[ωB97X-D3(BJ)] insertion reaction Ta(CH3)3Cl2 + GeH2 → Ta(GeH2CH3)(CH3)2Cl2 in the gas phase: Hirshfeld atomic charge q(Ta) in the product = 0.57 e, Hirshfeld atomic charge q(Ge) in the product = 0.14 e
[ωB97X-D3(BJ)] the gas-phase oxidative addition TaHCp2 + HF → TaH2Cp2F: Hirshfeld atomic charge q(Ta) in the product = 0.40 e